Calculated properties

amorphous Ga-Sn-Zn oxide (Ga:Sn:Zn = 1:2:4) | DFT-r2SCAN (remark: a learned potential made the glass; not checked against measurements) | average Ga-O bond length: 1.896 Å | mean first-shell coordination number of Ga: 4.42 | mean first-shell coordination number of Sn: 5.69 | mean first-shell coordination number of Zn: 4.27 | mean first-shell coordination number of O: 3.46